Calculated properties

Cs2SCl4Br2 (I4/mmm); r²SCAN; volume per atom: 32 A^3/atom
Nb2CN (I4_1/amd); PET-OMat-S (machine-learned potential); volume per atom: 11 A^3/atom
barium zirconium titanium sulfide (Ba2ZrTiS6) (Fm-3m); r2SCAN+rVV10; volume per atom: 24 A^3/atom
WAl intermetallic (P4/nmm); PBEsol; volume per atom: 15 A^3/atom
Nb2TiMo2 intermetallic (I4/mmm); r²SCAN; volume per atom: 17 A^3/atom
Sn3Si6C (Imm2), ε_biax = +1% in the (001) plane; HSE06; volume per atom: 22 A^3/atom
Be2PN3 (Cmc2_1), pressure: 10 GPa; r²SCAN; volume per atom: 8 A^3/atom
Hg2Zn2Se3Te (Cm), ε_biax = +2.4% in the (001) plane; BEEF-vdW; volume per atom: 30 A^3/atom